DFT results

| Crystal | Case | Theory | Remark | Mixing enthalpy ΔH_mix with respect to Hf2SSe2Te and Zr2SSe2Te in the same 2D structure [meV per atom] |
|---|---|---|---|---|
| Hf3ZrS2Se4Te2 | sheet | PET-OMAD-S (machine-learned potential) | - | 0.195 |
| HfZr3S2Se4Te2 | two-dimensional crystal | HSEsol | doubtful: it includes the strain energy of another functional's geometry | 0.124 |